DFT results

compound  symmetry  system  theory  mean atomic volume [Å^3/atom]
Pb3Ge2Te5  R-3m  -1% biaxial strain in the (10-10) plane  PET-OMat-S (machine-learned potential)  31.6
K2PtC2  P-3m1  -1% biaxial strain in the (0001) plane  DFT (PBEsol)  23.0